DFT results

tetragonal Al4Ni5Hf (space group #123) / r²SCAN / basal-plane resistivity due to electron-phonon scattering at 300 K: 10.80 micro-ohm cm / phonon-induced electrical resistivity in the c direction at 300 K: 16.15 micro-ohm cm / λe-ph: 0.452 / average distance an electron travels between collisions at 300 K: 9.228 nm
cubic W2MoTa (space group #225) / LAK (remark: doubtful) / average Fermi velocity: 7.884 10⁵ m/s
rhombohedral Pb3Ge4 (space group #166) / BEEF-vdW / calculated band gap: 0.0 eV
orthorhombic PtSr2O4 (space group #65) / SG4 / calculated smallest direct gap: 1.044 eV
wurtz-stannite copper zinc silicon sulfide, -1.5% biaxial strain parallel to (001) / r²SCAN / maximum first-shell bond length around copper: 2.285 angstrom / strain perpendicular to the (001) plane: 0.900 %
cubic InCo2Ti (space group #225), using the HfCo2In cell parameters / LDA / total magnetic moment per atom: 0.2 μB per atom
monoclinic Mg2Sr3BaSb3As (space group #8) / HSE06 / formation enthalpy: -1.1 eV/atom
tetragonal Ga2NAs (space group #115) / PET-OMat-S (machine-learned potential) / mean atomic volume: 17 Å³/atom
tetragonal lead titanate (space group #99), +2% uniaxial deformation along [100], cell otherwise fixed / GGA-PBEsol / calculated band gap: 1.7 eV
Cs2NaLuI6 (space group Fm-3m) / LAK / calculated smallest direct gap: 3.946 eV
trigonal AlGa3N3As (space group #156), +3.6% [1-100]/[11-20] shear strain / r²SCAN+SOC / average DOS within approximately ±0.2 eV of the Fermi level: 0.095 states/eV per atom / tangential stress: 2.652 GPa
rhombohedral RbCO3 (space group #167), -2.4% biaxial strain parallel to (11-20) / r²SCAN+SOC (remark: doubtful: the average over energy may be far from the value at the Fermi level itself, and can even change the other way) / average DOS within approximately ±0.2 eV of the Fermi level: 1.101 states/eV per atom